- Zn3Pb2S3Te2 (R3m): r2SCAN+SOC near-Fermi-level density of states (DOS, window half-width ≈ 0.2 eV) 0.156 states/eV per atom